Computed values

α-cristobalite SiO2(101) with a surface F concentration of 4.9 × 10¹⁴ atoms/cm², etch step (*O)3SiF + H(g) → (*O)2SiF• + *OH (H• breaking the Si-O back bond, from the O side), 1.63 nm² cell by HSE06-D3(BJ)//r2SCAN+rVV10 -> calculated energy gap E_g of the thin slab with its surface states prior to the reaction 8.23 eV, position of the slab's highest filled level prior to reaction, with the vacuum level set to zero -10.30 eV, energy of the lowest unoccupied state of the initial slab, referenced to vacuum -2.07 eV, calculated thin-slab energy gap at the reaction saddle point, taking surface states into account 3.17 eV, calculated gap between the highest occupied and lowest unoccupied levels of the thin slab with adsorbed products, including surface states 3.44 eV
Ge(100)-(2×1), with one Br on each dimer atom, etch step (*Ge)2(*GeBr)GeBr + H2O(g) + H2O(g) → (*Ge)2(*GeBr)Ge(OH) + HBr(g) + H2O(g) (H2O replacing Br, with a second H2O as the proton's relay), 1.28 nm² cell by HSE06-D3(BJ)//r2SCAN+rVV10 (remark: its k-points omit Γ, so the gap may be too wide; the saddle may be that of another motion) -> calculated thin-slab energy gap at the reaction saddle point, taking surface states into account 1.60 eV
Si(110), with one H on each top Si atom, etch step (*Si)(*SiH)2Si(OH) + HF(g) → (*SiH)2SiF(OH) + *SiH (HF breaking the Si-Si back bond), 1.25 nm² cell by HSE06-D3(BJ)//r2SCAN+rVV10 (remark: its k-points omit Γ, so the gap may be too wide) -> calculated energy gap E_g of the thin slab with its surface states prior to the reaction 2.50 eV, position of the slab's highest filled level prior to reaction, with the vacuum level set to zero -5.63 eV, energy of the lowest unoccupied state of the initial slab, referenced to vacuum -3.12 eV, calculated thin-slab energy gap at the reaction saddle point, taking surface states into account 2.40 eV, calculated gap between the highest occupied and lowest unoccupied levels of the thin slab with adsorbed products, including surface states 2.55 eV
OH/NH-terminated β-Si3N4(0001) (6.0 OH/nm², 6.0 NH/nm²), etch step (*N)2Si(OH)2 + H2O(g) → (*N)Si(OH)3 + *NH (H2O breaking the Si-N back bond, with a neighbouring group of the surface as the proton's relay; once the site has reacted with 1 H2O; the site also has a dative bond to *NH2), 1.50 nm² cell by HSE06-D3(BJ)//r2SCAN+rVV10 (remark: one edge is a state of the slab's back; the surface is metastable, as it has a lower form) -> calculated energy gap E_g of the thin slab with its surface states prior to the reaction 5.02 eV, position of the slab's highest filled level prior to reaction, with the vacuum level set to zero -7.06 eV, energy of the lowest unoccupied state of the initial slab, referenced to vacuum -2.04 eV
Si0.5Ge0.5(100)-(2×1), with one Cl on each dimer atom, etch step (*Si)SiCl3 → *SiCl + SiCl2(g) (SiCl2 leaving; once the site has reacted with 2 HCl), at the Si that starts bonded to Cl at 2.04, Cl at 2.04, Cl at 2.04 and Si at 2.38 Å, whose 2.04 Å bond breaks, whose 2.38 Å bond breaks, 1.22 nm² cell by HSE06-D3(BJ)//r2SCAN+rVV10 (remark: includes the strain of a crowded layer; its k-points omit Γ, so the gap may be too wide; one random arrangement of the alloy) -> calculated energy gap E_g of the thin slab with its surface states prior to the reaction 2.07 eV, position of the slab's highest filled level prior to reaction, with the vacuum level set to zero -6.56 eV, energy of the lowest unoccupied state of the initial slab, referenced to vacuum -4.49 eV, calculated thin-slab energy gap at the reaction saddle point, taking surface states into account 2.00 eV
hydroxylated wurtzite ZnO(0001), with 5.6 bridging OH per nm², reaction O-H* + O-ZnMe* → (O)2Zn* + CH4 (later ligand exchange; following O-H* + ZnMe2 → O-ZnMe* + CH4; the grafted Zn is bonded to one O and one OH of the surface), 1.08 nm² cell by HSE06-D3(BJ)//r2SCAN+rVV10 (remark: the polar slab has an unscreened field) -> calculated initial band gap E_g of the thin slab with its surface states 2.79 eV, ε_HOMO of the starting slab relative to the vacuum level -5.94 eV, E_LUMO of the slab vs. vacuum (before the step) -3.14 eV, calculated E_LUMO − E_HOMO of the thin slab in the TS configuration (surface states counted) 2.58 eV
bare monoclinic-phase HfO2(-111), reaction N2H4 → NHNH2* + H* (dissociative adsorption), 1.31 nm² cell by HSE06-D3(BJ)//r2SCAN+rVV10 -> calculated initial band gap E_g of the thin slab with its surface states 5.62 eV, ε_HOMO of the starting slab relative to the vacuum level -7.55 eV, E_LUMO of the slab vs. vacuum (before the step) -1.94 eV, calculated E_LUMO − E_HOMO of the thin slab in the TS configuration (surface states counted) 5.52 eV, calculated gap between the highest occupied and lowest unoccupied levels of the thin slab bearing the adsorbed products (surface states included) 5.37 eV
bare α-Al2O3(0001), reaction SiCl4 → SiCl3* + Cl* (dissociative adsorption), 1.37 nm² cell by r2SCAN+rVV10 -> calculated initial band gap E_g of the thin slab with its surface states 5.36 eV, calculated E_LUMO − E_HOMO of the thin slab in the TS configuration (surface states counted) 3.06 eV, calculated gap between the highest occupied and lowest unoccupied levels of the thin slab bearing the adsorbed products (surface states included) 4.91 eV
monoclinic ZrO2 (001) surface without adsorbates, etch step *OH + *OH → *O + H2O(g) (H2O forming from OH and a neighbouring OH; once the site has reacted with 2 HCl), 1.07 nm² cell by HSE06-D3(BJ)//r2SCAN+rVV10 (remark: the surface is metastable, as it has a lower form) -> calculated thin-slab energy gap at the reaction saddle point, taking surface states into account 4.69 eV, calculated thin-slab band gap including surface states after the reaction step and removal of any gaseous product 5.07 eV, E_HOMO of the reacted slab (E_vac = 0, any gas product removed) -8.74 eV, vacuum-aligned lowest unoccupied level of the product slab, free of gaseous products -3.67 eV